{"formula": "Al8Pd7Si", "sg": "Fd-3m", "case": "distant pair", "xc": "vdW-DF3-opt1", "mean density of states in a window of roughly ±0.4 eV centred on E_F [states/eV per atom]": 0.274}
{"formula": "MgPbPd4SnY", "sg": "C2/m", "xc": "BEEF-vdW", "mean density of states in a window of roughly ±0.4 eV centred on E_F [states/eV per atom]": 0.429}
{"formula": "LaZnGe", "sg": "Cmcm", "xc": "PBEsol", "mean density of states in a window of roughly ±0.4 eV centred on E_F [states/eV per atom]": 0.608, "arithmetic mean of the Voigt and Reuss shear moduli [GPa]": 57.73, "polycrystalline Young's modulus (Hill) [GPa]": 139.5, "Poisson's ratio (Voigt–Reuss–Hill average)": 0.208, "aggregate compressional wave velocity V_P [km s⁻¹]": 4.778, "polycrystalline shear wave velocity [km s⁻¹]": 2.900}
{"formula": "FePt5Zn4", "sg": "P4/mmm", "case": "(110) surface plane, t_film = 4.0 Å", "xc": "r2SCAN+rVV10", "surface energy γ [J m⁻²]": 2.15}
{"formula": "CdSnPSb", "sg": "I212121", "case": "In substituting for Sn, 1 in 8", "xc": "HSE06", "calculated occupied-unoccupied gap [eV]": 0.000}
{"formula": "S4V3", "sg": "C2/m", "xc": "r2SCAN", "remark": "not the ground state", "net magnetization [μB per atom]": 0.28}
{"formula": "LiNbO3-type ZnSnO3", "sg": "R3c", "case": "Ru substituting for Sn, 1 in 8", "xc": "PBEsol", "ΔE_sub [eV]": 3.12}
{"formula": "Mg2Zn3STe4", "sg": "R3m", "xc": "r2SCAN", "directionally averaged hole effective mass (harmonic mean) [mₑ]": 0.320}
{"formula": "Nb14RhTa", "sg": "P4/mmm", "xc": "r2SCAN+SOC", "mean density of states in a window of roughly ±0.4 eV centred on E_F [states/eV per atom]": 1.116}
{"formula": "Cl6Cs2Os", "sg": "Fm-3m", "case": "neutral Cl vacancy (V_Cl), 36-atom supercell", "xc": "r2SCAN", "spin polarisation of the electronic states near the Fermi level [%]": -91.87, "total spin magnetic moment of the cell [μ_B]": 7, "maximum spin magnetic moment on a single atom [μ_B]": 1.509}
{"formula": "Hg7Se2Te5", "sg": "Cm", "xc": "PBEsol", "formation energy from the elements [eV per atom]": -0.16}
{"formula": "As3Ga3In2Sb2", "sg": "Imm2", "case": "(100) surface plane, t_film = 8.5 Å", "xc": "HLE16", "ionization potential [eV]": 5.97}
{"formula": "Hf6MnZn5", "sg": "Immm", "xc": "HSE06", "mean density of states in a window of roughly ±0.4 eV centred on E_F [states/eV per atom]": 0.331}
{"formula": "CoGa3Zr2", "sg": "P6_3/mmc", "case": "(10-10) surface plane, t_film = 4.5 Å", "xc": "EV93", "mean density of states in a window of roughly ±0.2 eV centred on E_F [states/eV per atom]": 0.903, "maximum spin magnetic moment on a single atom [μ_B]": 1.069}
{"formula": "CaCu2Sr2", "sg": "P4/mbm", "case": "La substituting for Ca (La_Ca), 1-in-6 replacement", "xc": "r2SCAN+SOC", "mean density of states in a window of roughly ±0.4 eV centred on E_F [states/eV per atom]": 0.673}
{"formula": "Ge4Ni3RuSr2", "sg": "C222", "xc": "HSE06", "remark": "doubtful: the cell and its end members may not have kept one structure", "enthalpy of mixing ΔH_mix from the I4/mmm end members SrRu2Ge2 and SrNi2Ge2 [meV/atom]": -7.271}
{"formula": "Sc2Ni4GaGe3", "sg": "P-4m2", "case": "Zn substituting for Ga, 1 in 4", "xc": "r2SCAN+rVV10", "ΔE_sub [eV]": 0.49}
{"formula": "D019 Ir3W", "case": "(10-10) surface plane, t_film = 4.8 Å", "xc": "PBEsol", "calculated energy band gap [eV]": 0.00}
{"formula": "A15 Ta", "xc": "PBEsol", "mean density of states in a window of roughly ±0.4 eV centred on E_F [states/eV per atom]": 1.080}
{"formula": "AgIn4Zr5", "sg": "P4/mmm", "case": "Hg substituting for In (Hg_In) (site 1 of 2), 1-in-16 replacement", "xc": "r2SCAN", "lattice parameter along the a axis [Å]": 3.139, "c-axis length [Å]": 21.75, "avg. dopant–NN distance (12 neighbors) [Å]": 3.132, "relative change in mean atomic volume [%]": -0.190}
{"formula": "HgSSe2Zn2", "sg": "Pm", "case": "neutral Zn vacancy (V_Zn) (site 1 of 4), 24-site supercell, all Δμ = 0 relative to the elemental phases", "xc": "PBEsol", "defect formation enthalpy ΔH_f [eV]": 2.97}
{"formula": "CHf2Se", "sg": "P6_3/mmc", "case": "(11-20) surface plane, t_film = 5.1 Å", "xc": "PBEsol", "work function Φ [eV]": 3.85}
{"formula": "MgPd8", "sg": "I4/mmm", "xc": "PBEsol", "B_0 [GPa]": 181}
{"formula": "CoRhSi2Sr2", "sg": "P-4m2", "case": "Pb substituting for Si (Pb_Si), Pb doping level: 12.5%", "xc": "TASK", "mean density of states in a window of roughly ±0.4 eV centred on E_F [states/eV per atom]": 0.500}